At the PBEsol (partly with r2SCAN force constants) + T-matrix and Boltzmann transport level, I replacing C in 4H-carborundum (4H polytype, C(h) site, q = +3, no phonon-carrier scattering, defect concentration 1×10²⁰ cm⁻³, directionally averaged) (remark: the same calculation in r2SCAN missed its lab check on dopants that give free carriers; the defect's scattering is probably a little low; from a small supercell, whose images affect the defect strongly) shows a phononic thermal conductivity kph at 200 K of 186 W/(m K), a phononic thermal conductivity kph at 400 K of 102 W/(m K) and a phononic thermal conductivity kph at 600 K of 74.4 W/(m K).